Computed values

According to DFT-r2SCAN, Cu9V4O18Cl2 (P-1) has an elastic constant (C45) of -6.9 GPa, an elastic constant (C46) of 2.3 GPa and an elastic constant (C56) of -16.2 GPa.

At the DFT-HSE06 level, FrCmS2 (R-3m) shows a calculated least direct gap of 2.95 eV and a calculated band gap with spin-orbit coupling of 2.70 eV.